Compound & System & Theory & Remark & Estimated outward kinetic energy E$_k$ retained by the oxygen atom after ejection by a recoil of 8.301 eV [eV] & Estimated outward kinetic energy E$_k$ retained by the oxygen atom after ejection by a recoil of 11.26 eV [eV] \\
\hline
clean m-WO$_3$(001) & recoil ejection of O from the surface, O knocked outward at 0° to the surface normal, no atom higher, 1 O-W bond to the substrate, 1.08 nm² supercell at 0 K & r2SCAN molecular dynamics & not checked against measurements & 0.26 & 3.28 \\